Computed values

| formula | symmetry | system | functional | remark | result |
|---|---|---|---|---|---|
| asymmetric 35.4° grain boundary (1 -4 1)/(-11 -4 5) (Σ27) in CsCl-type NiAl | - | - | r²SCAN | not checked against measurements | grain-boundary energy γGB 1.37 J/m² |
| gas-phase dissociative electron attachment e⁻ + AuMe(N2) → Au(N2) + CH3⁻ | - | - | r2SCAN-D4//ωB97X-D3(BJ) | not checked against measurements; a ligand is only loosely held, with no true bond | thermodynamic threshold (T = 0 K) 3.53 eV |
| SiH2(NHtBu)2 adsorbed on Si(100)-(2×1), with one H on each dimer atom | - | coverage 0.42 per nm², intact | r2SCAN+rVV10 | - | Q_Bader(adsorbate), net 0.00 e; adsorbate-induced shift of the vacuum level -0.19 eV |
| pristine Co(0001) | - | HfCl4 adsorbed, 0.84 nm² of surface per supercell | rev-vdW-DF2//r2SCAN+rVV10 | this method missed its lab check on desorption | adsorption energy for molecular (undissociated) adsorption, negative if favorable -1.86 eV |
| monoclinic HfO₂ | - | Ni interstitial, charge +3, spin 1/2, about C1 symmetry, nucleus: O with 4 Hf at 2.15 to 2.34 Å and 1 Ni at 2.42 Å, 2.42 Å from the atom with the most spin | DD-PBE0 on HSE06 geometries | - | isotropic part of the ¹⁷O hyperfine tensor -28.0 MHz; uniaxial hyperfine constant b of the oxygen-17 nucleus (A∥ = a + 2b) -15.8 MHz; ¹⁷O quadrupolar coupling constant CQ -3.11 MHz; spin density integrated over the atom's Voronoi cell 0.089 electrons |
| gas-phase dissociative ionization e⁻ + RuCpMe → RuCp⁺ + CH3 + 2 e⁻ | - | - | ωB97M-V//ωB97X-D3(BJ) | not checked against measurements | thermodynamic threshold (T = 0 K) 8.62 eV |
| a-InGaZnO₄ (cooling rate 270 K/ps) | - | O atom (bonded to 1 In and 3 Ga; 2.94 Å from the defect) at interstitial H (charge -1; as H on metal; nearest metals Ga at 1.7 Å, In at 2.3 Å, Ga at 2.5 Å, Ga at 2.6 Å and Zn at 3.1 Å) | LAK on r2SCAN geometries | such values missed their lab check; a learned potential made the glass; usually not the lowest form at this charge | NQCC C_Q for ¹⁷O 3.23 MHz |
| hydroxylated MgO(111) surface with 13.1 bridging OH groups per nm² | - | surface O atom (bonded to H and 3 Mg, and to Mg of the adsorbate; 0.1 Å above the adsorbate-free surface's top heavy atom; one of 2 alike) beside the adsorbed product of the step O-Mg(C5H5)* + H2O → O-Mg(OH)* + CpH (earlier: MgCp2 binds at O-H and loses Cp as CpH), coverage 1.09 × 10¹⁴ cm⁻² | r2SCAN ΔSCF on r2SCAN+rVV10 geometries | its lab check passed, but had no case like this; the product may have lower forms | O 1s core-level binding energy (CLBE, from the surface's pre-adsorption vacuum level, aligned to one measured peak) 534.78 eV; XPS chemical shift of O 1s from the substrate component 2.55 eV; O 1s CLS in the initial-state approximation, relative to the substrate peak 1.68 eV; final-state (screening) contribution to the O 1s binding energy shift from the substrate line 0.87 eV |
| pristine Ru(0001) | - | band of the rock of CH3 bonded to O (mixed with the up-and-down vibration of H bonded to three Ru; 2 modes per cell) at the reacting site before the step OMe* + H* → MeOH (earlier: MeOH dissociates at a bond to H), computational cell 1.0 nm² in area | PBEsol | such values missed their lab check in r2SCAN+rVV10 | intensity-weighted centroid of the harmonic frequencies 1107 cm^-1 |
| gaseous Bi(NH2)3 | - | name: triamidobismuth | binary-encounter-Bethe (BEB) theory on Hartree-Fock orbitals with an ωB97M-V threshold | not checked against measurements | total electron-impact ionization cross section Q_ion(70 eV) 12.2 Å²; total electron-impact ionization cross section Q_ion(100 eV) 11.8 Å²; total electron-impact ionization cross section Q_ion(200 eV) 9.30 Å²; total electron-impact ionization cross section Q_ion(500 eV) 5.42 Å²; total electron-impact ionization cross section Q_ion(1000 eV) 3.27 Å² |
| amorphous InGaZnO_x (In/Ga/Zn molar ratio 1/1/4) | - | O atom (bonded to 1 In and 3 Zn; 3.46 Å from the defect) at an O vacancy (charge 0; the missing O was bonded to 1 Ga and 2 Zn; nearest metals Zn at 1.5 Å, Ga at 1.6 Å, Zn at 1.8 Å, Zn at 3.4 Å and In at 3.6 Å) | HSE06 on r2SCAN geometries | such values missed their lab check; a learned potential made the glass | NQCC C_Q for ¹⁷O 2.46 MHz |
| gaseous tetramethoxohafnium (Hf(OMe)4) | - | Hf atom (bonded to 4 O), in the isolated-molecule limit | r2SCAN on r2SCAN+rVV10 geometries | - | ground-state Bader charge of Hf 2.57 e; final-state partial charge on Hf from Bader analysis, including the charge of the core hole 2.72 e |
| clean (110)-oriented InP surface | - | reaction Al(CH3)3(g) → Al(CH3)2* + CH3* (dissociative adsorption; Al(CH3)2 goes to the P atom and CH3 to the In atom) at two bonded surface atoms (bare In and bare P), simulation box cross-sectional area: 1.47 nm2 | r2SCAN+rVV10 | - | product bond length r(Al–P) for the newly formed bond 2.32 Å; product bond length r(C–In) for the newly formed bond 2.17 Å |
| θ-Al2O3 | C2/m | vacancy of Al, charge -2, spin 1/2, on the Al site with 4 O at a mean 1.77 Å, about Cs symmetry, nucleus: Al with 6 O at 1.80 to 2.09 Å, part of the defect, 6.34 Å from the atom with the most spin | PBEsol on HSE06 geometries | the isotropic part lacks core polarization | isotropic hyperfine parameter a for ²⁷Al -1.24 MHz; ²⁷Al dipolar hyperfine coupling b (A∥ = a_iso + 2b) 0.07 MHz |
| amorphous Ta2O5 with 4.7 OH per nm² | - | reaction Mo(CO)6 → Mo(CO)5* + CO, 1.27 nm² cell, gas at 10 Pa | transition-state theory on HSE06-D3(BJ)//r2SCAN+rVV10 | not checked against measurements; one patch of a glass that a learned potential made; the slab has a lower form | Arrhenius-form activation energy for release of the gaseous product from the surface at 250 °C 0.26 eV; log10 of the desorption rate constant of the gaseous product in s⁻¹ at 250 °C 11.7 |
| pristine Cu(111) | - | band of the symmetric C-H stretch of CH3 bonded to C (one mode per cell) at the reacting site after the step EtSH → SEt* + H* (EtSH dissociates at a bond to H), computational cell 0.9 nm² in area | rev-vdW-DF2 | such values missed their lab check in r2SCAN+rVV10; the product may have lower forms | ω_harm 2913 cm^-1 |
| gas-phase reaction SiI(CH3)3 → SiI(CH3)2 + CH3 | - | - | ωB97M-V//PBE0-D3(BJ) | not checked against measurements | 298 K enthalpy of reaction 389.0 kJ mol⁻¹ |
| Q³ α-cristobalite SiO₂(101) surface (4.9 SiOH nm⁻²) | - | band of the O-H stretch of weakly hydrogen-bonded OH bonded to Si (the lower in wavenumber of 2 such; one mode per cell) at the reacting site before the step Hf-O-H* + HfCl4 → Hf-O-HfCl3* + HCl (earlier: HfCl4 binds at O-H and loses Cl as HCl, then H2O replaces the grafted group's Cl with OH, releasing HCl (three times)), computational cell 1.6 nm² in area | rev-vdW-DF2 | not checked against measurements | infrared intensity I⊥ (per cell, field perpendicular to the surface plane) 15 km/mol |
| the gas-phase reaction TaF4(NHMe) → TaHF4 + HN=CH2 | - | - | PBE0-D3(BJ) | not checked against measurements; the saddle lies below the separated products | single-step barrier height in enthalpy at 298 K 205.6 kJ mol⁻¹; ΔS^‡ for one step at 298 K, 1 bar -6 J/(mol K) |
| ZnO (P63mc) with I on 6.25% of the O sites (2.6×10²¹ cm⁻³) | - | periodic array of neutral dopants, at the undoped r2SCAN lattice, no spin-orbit coupling | HSE06 on r2SCAN geometries | not checked against measurements | Bloch character of the unfolded band at the Fermi energy 70 %; I-projected weight of the band at EF 1.9 %; contribution of the replaced host atom to the band at the Fermi surface before doping 3.6 % |
| gas-phase dissociative attachment (e + Se(SiH₃)₂ → SiH₃ + Se(SiH₃)⁻) | - | - | PBE0-D3(BJ)//ωB97X-D3(BJ) | not checked against measurements | thermodynamic threshold (T = 0 K) 0.61 eV |
| CH₃CHCHC(ads) → CH₂CHCHC(ads) + H(ads) on RhAl(110) with mixed Al/Rh termination | - | - | r2SCAN+rVV10//rev-vdW-DF2 | the same calculation in rev-vdW-DF2 missed its lab check; the barrier may be far too high, as the path may not begin at the reactant's lowest pose | forward barrier Ea,fwd, referenced to the adsorbed reactant 0.91 eV |
| pristine W(110) | - | inhibitor layer of butyltrihydroxysilane (bound by Si(nBu)(OH)3 → SiC4H11O3* + ½ H2), 1.48 nm² of surface per supercell | RPBE//r2SCAN+rVV10 | r2SCAN+rVV10 missed its lab check on layers' densities and losses | reaction energy per additional molecule on increasing the coverage from 0 to 0.7 nm⁻² -0.76 eV; reaction energy per additional molecule on increasing the coverage from 0.7 to 1.3 nm⁻² -0.68 eV; reaction energy per additional molecule on increasing the coverage from 1.3 to 2 nm⁻² -0.60 eV; reaction energy per additional molecule on increasing the coverage from 2 to 2.7 nm⁻² -0.40 eV; reaction energy per additional molecule on increasing the coverage from 2.7 to 3.4 nm⁻² -1.22 eV; reaction energy per additional molecule on increasing the coverage from 3.4 to 4 nm⁻² -0.40 eV |
| formation of Al(CH₃CH(CH₂)CH₃)* and Br* from Al(CH₃CH(CH₂)CH₃)Br* on the Al₃Sc(111) surface terminated by aluminum and scandium | - | - | harmonic transition-state theory on r2SCAN+rVV10//rev-vdW-DF2 | the same calculation in rev-vdW-DF2 missed its lab check on barriers | log10 of the rate constant of the forward reaction in s⁻¹ at 200 °C 11.5; log10 of the rate constant of the forward reaction in s⁻¹ at 300 °C 11.7; log10 of the rate constant of the forward reaction in s⁻¹ at 400 °C 11.8; 300 °C reverse rate constant per site at unit coverages, log10(k/s⁻¹) 10.9 |